4H-SiC in P63mc, Mg replacing Si (MgSi), 4H polytype, charge -1, spin 1/2, on the quasi-cubic site of Si, about Cs symmetry, nucleus: C with 4 Si at 1.87 to 1.90 Å, 6.4 Å from the atom with the most spin, mean of 2 alike | DFT-HSE06 | ¹³C Fermi contact term a: 2.08 MHz | ¹³C anisotropic hyperfine parameter b (A∥ = a + 2b): 2.63 MHz | site spin magnetisation (Voronoi-cell integration): 0.021 electrons | spin-up minus spin-down p occupation in the atom's PAW sphere: 0.014 electrons
diamond (C), O–B defect pair (OC–BC), charge -2, spin 1/2, about C1 symmetry, nucleus: C with 4 C at 1.47 to 1.55 Å, 1.47 Å from the atom with the most spin, the higher in isotropic coupling's size of 2 such | PBEsol on HSE06 geometries | ¹³C Fermi contact term a: -15.6 MHz | ¹³C anisotropic hyperfine parameter b (A∥ = a + 2b): 0.93 MHz | site spin magnetisation (Voronoi-cell integration): 0.003 electrons